Calculated properties

Formula; Symmetry; Case; Functional; Remark; Work function [eV]
vanadium niobium sulfide (VNbS4); Cmmm, orthorhombic; (010) surface, 8.3 Å slab; PBE; -; 5.40
half-Heusler ScAuSn; -; (110) surface, 11.3 Å slab; HSE06; -; 4.11
titanium nitride (TiN); -; (11-20) film, ≈7 Å thick, Ti → Cr substitution at the outermost Ti sites; PBEsol; -; 4.36
nickel boride (NiB); Cmcm, orthorhombic; (001) surface, 5.9 Å slab; PBEsol; -; 5.27
Fe8S4TeSe3; -; sheet; PBEsol; -; 4.83
α-LaC2; -; (100) surface, 3.9 Å slab; r2SCAN+D3(BJ); -; 2.93
intermetallic YHg; Pm-3m, cubic; (110) surface, 13.0 Å slab; r2SCAN; -; 3.64
Al6P4SbAs; Cm, monoclinic; (010) surface, 6.0 Å slab; PBEsol; -; 5.07
Mo; -; (001) film, ≈8 Å thick, Mo → Nb substitution at the outermost Mo sites; MS2; -; 3.91
TiS; P63/mmc; (10-10) surface, 8.5 Å film; PBEsol; -; 3.91
mercury zinc fluoride (HgZnF4); -; (100) film, ~10 Å thick ({110} of the parent tetragonal lattice), outermost F replaced by Br; AM05; -; 5.78
magnesium cadmium zinc oxide (MgCdZn2O4); Amm2, orthorhombic; (010) surface, 3.9 Å slab; HSE06; doubtful: the k-mesh, or the interpolation on it, may be too coarse; 5.82